When a FePt2Ni8(100) slab (C2/m) (thickness t = 18.5 Å) is calculated with r2SCAN, the surface energy σ is 2.35 J m⁻².